Simulation summary

formula; symmetry; theory; formation energy [eV/atom]; experiment
trigonal PuLiCs2Br6; P-3m1, #164; r2SCAN+U; -2.0; -
K4La3BiO8; R-3m; DFT-r2SCAN; -2.5; -
monoclinic ThCeBa2N4; P2/m, #10; DFT-r2SCAN; -1.3; -
monoclinic Pb2Rb2CsBr7; C2/m, #12; r2SCAN+rVV10; -1.5; -
FePd6Ga; P4/mmm; DFT-r2SCAN; -0.3; -
rhombohedral Au3Rb3Sb2; R-3m, #166; r2SCAN+rVV10; -0.5; -
monoclinic HfThN2Se; P21/m, #11; DFT-r2SCAN; -2.0; -
hexagonal RhLa; P63/mmc, #194; DFT-r2SCAN; -0.8; RhLa (Cmcm): formation enthalpy = -0.584 eV/atom (298 K, high temperature calorimetry)
hexagonal Zn6AgCu; P-6m2, #187; DFT-r2SCAN; 0.0; -
WRh5Pt6; Immm; DFT-r2SCAN; -0.1; -
Yb3Cu3(TeO3)4Cl6; P2/c; r2SCAN+rVV10; -1.8; -
hexagonal CuTbSi; P63/mmc, #194; DFT-r2SCAN; -0.7; -
tetragonal Au2CoTa; P4mm, #99; DFT-r2SCAN; 0.0; -
tetragonal RuMg3Sc4; P4/mmm, #123; DFT-r2SCAN; -0.2; -
C2H10N12O; P-1; r2SCAN+rVV10; 0.0; -
orthorhombic RuCa7N6; Pbcn, #60; DFT-r2SCAN; -0.8; -